## Ti2PtNiSi2 (Pmn21), (010) plane strained biaxially by -1.5%
PBEsol results
maximum distance from Ni to its first-shell neighbors: 2.884 Å
perpendicular strain ε⊥ along the (010) normal: 1.318 %

## D0a TaNi3
PBE results
maximum distance from Ni to its first-shell neighbors: 2.696 Å

## CuCoPtNi (Pmmm), (100) plane strained biaxially by -0.75%
LDA results
maximum distance from Ni to its first-shell neighbors: 2.539 Å
perpendicular strain ε⊥ along the (100) normal: 0.927 %

## Ni5Al3 (Cmmm), -2% biaxial strain in the (001) plane
PBEsol results
maximum distance from Ni to its first-shell neighbors: 2.842 Å
perpendicular strain ε⊥ along the (001) normal: 1.895 %

## IrNi5Cu2Al8 (Cmmm), -1.2% [100] uniaxial strain
PBEsol results
maximum distance from Ni to its first-shell neighbors: 2.523 Å
mean transverse strain ε_trans: 0.497 %

## ZrNiSi2 (Pmn21), (010) plane strained biaxially by -1%
PBEsol results
maximum distance from Ni to its first-shell neighbors: 2.587 Å
perpendicular strain ε⊥ along the (010) normal: 1.099 %

## MnFePtNi (Pmm2), +3% biaxial strain in the (010) plane
PBE results
remark: doubtful
maximum distance from Ni to its first-shell neighbors: 2.851 Å
perpendicular strain ε⊥ along the (010) normal: -3.739 %

## nickel(II) chromate (Cmcm), -0.5% [100] uniaxial strain
r2SCAN results
maximum distance from Ni to its first-shell neighbors: 2.030 Å
mean transverse strain ε_trans: 0.207 %

## Fe3NiB4 (Cm), -1% [100] uniaxial strain
PBE results
maximum distance from Ni to its first-shell neighbors: 2.223 Å
mean transverse strain ε_trans: 0.308 %

## RhCo4Ni (Cm), (001) plane strained biaxially by +2%
PBE results
maximum distance from Ni to its first-shell neighbors: 2.645 Å
perpendicular strain ε⊥ along the (001) normal: -1.924 %

## Ni2GaBi (Pmn21)
PBE results
maximum distance from Ni to its first-shell neighbors: 3.026 Å

## TaMoCo4Ni2 (Amm2), (010) plane strained biaxially by +0.8%
LDA results
maximum distance from Ni to its first-shell neighbors: 2.623 Å
perpendicular strain ε⊥ along the (010) normal: -0.627 %

## Co3Ni3Sn4S4 (Cm), (001) plane strained biaxially by -0.8%
PBEsol results
maximum distance from Ni to its first-shell neighbors: 2.171 Å
perpendicular strain ε⊥ along the (001) normal: 0.779 %

## orthorhombic nickel monosilicide (Pnma), +2% [001] uniaxial strain
PBE results
maximum distance from Ni to its first-shell neighbors: 2.738 Å
mean transverse strain ε_trans: -0.668 %

## CoNiSi2 (Pmc21)
PBEsol results
maximum distance from Ni to its first-shell neighbors: 2.707 Å

## Ni2InBi (Pmn21), +1.2% [010] uniaxial strain
PBEsol results
maximum distance from Ni to its first-shell neighbors: 2.914 Å
mean transverse strain ε_trans: -0.454 %

## PtNiSi2 (Pmn21), (100) plane strained biaxially by +1.6%
PBE results
maximum distance from Ni to its first-shell neighbors: 2.854 Å
perpendicular strain ε⊥ along the (100) normal: -2.062 %

## NiFe (C2/m), +0.8% uniaxial strain along [001]
PBE results
maximum distance from Ni to its first-shell neighbors: 2.586 Å
mean transverse strain ε_trans: -0.224 %

## Ti7NiSi8 (Pm), (001) plane strained biaxially by -1.5%
PBEsol results
maximum distance from Ni to its first-shell neighbors: 2.471 Å
perpendicular strain ε⊥ along the (001) normal: 1.282 %

## AgAuNi4Sn4 (Pm), -2.4% [010] uniaxial strain
LDA results
maximum distance from Ni to its first-shell neighbors: 2.862 Å
mean transverse strain ε_trans: 0.908 %

## PtCoNi2Ge2Si2 (Pm), (010) plane strained biaxially by -1.5%
PBEsol results
maximum distance from Ni to its first-shell neighbors: 2.798 Å
perpendicular strain ε⊥ along the (010) normal: 2.044 %

## Co2Si-type dinickel germanide, (100) plane strained biaxially by +0.5%
PBE results
maximum distance from Ni to its first-shell neighbors: 2.804 Å
perpendicular strain ε⊥ along the (100) normal: -0.651 %

## Ru2PtNi (P2/m), P = 3 GPa
PBE results
maximum distance from Ni to its first-shell neighbors: 2.682 Å
relative change in volume ΔV/V0: -1.095 %

## Fe4Co3Ni (Cmmm), +0.75% [010] uniaxial strain
PBE results
maximum distance from Ni to its first-shell neighbors: 2.868 Å
mean transverse strain ε_trans: -0.317 %